Computed values

[DD-RSH-CAM] cubic Sc2O3 (Ia-3), H on O's site (remark: this method missed its lab check on levels): zero phonon line (hole capture at charge 0) = 6.10 eV, relaxation energy (hole capture at charge 0) = 1.12 eV, mean phonon energy (hole capture at charge 0) = 71 meV, lower bound on the Huang Rhys factor (hole capture at charge 0) = 15.7, classical barrier to nonradiative capture (hole capture at charge 0) = 5.56 eV, emission peak if radiative (hole capture at charge 0) = 4.98 eV